Computed values

formula; symmetry; theory; Eg^dir − Eg (DD-r2SCANH) [eV]
Na₃Sr₃GaAs₄; P6₃mc, hexagonal; DD-r2SCANH with spin-orbit coupling; 0.00
CuCd₂InS₄; Pmn2₁, orthorhombic; DD-r2SCANH with spin-orbit coupling; 0.00
BaSnO₂; P2₁/c, monoclinic; DD-r2SCANH with spin-orbit coupling; 0.02
Na₂CdTe₂; Ibam, orthorhombic; DD-r2SCANH with spin-orbit coupling; 0.00
HgCd3Te4; I-42m; DD-r2SCANH with spin-orbit coupling; 0.00
TaAsO₄; Pnna, orthorhombic; DD-r2SCANH with spin-orbit coupling; 0.14
RbNb₃O₈; P2₁/m, monoclinic; DD-r2SCANH with spin-orbit coupling; 0.09
Cs₂TiGe₃O₉; P6₃/m, hexagonal; DD-r2SCANH with spin-orbit coupling; 0.07
Ti₃SnO₈; P2/m, monoclinic; DD-r2SCANH with spin-orbit coupling; 0.00
PtC₈S₄F₁₂; P2₁/c, monoclinic; DD-r2SCANH with spin-orbit coupling; 0.00
ordered Ga₀.₅Al₀.₅Sb; R3m, rhombohedral; DD-r2SCANH with spin-orbit coupling; 0.00
scheelite-type strontium molybdate; I4₁/a, tetragonal; DD-r2SCANH with spin-orbit coupling; 0.00
V₂O₃(SeO₄)₂; C2/c, monoclinic; DD-r2SCANH with spin-orbit coupling; 0.00
Na₂ZnSnS₄; I4̄, tetragonal; DD-r2SCANH with spin-orbit coupling; 0.00
CaLu₂O₄; Pnma, orthorhombic; DD-r2SCANH with spin-orbit coupling; 0.00
HgBeTe₂; I4̄2d, tetragonal; DD-r2SCANH with spin-orbit coupling; 0.00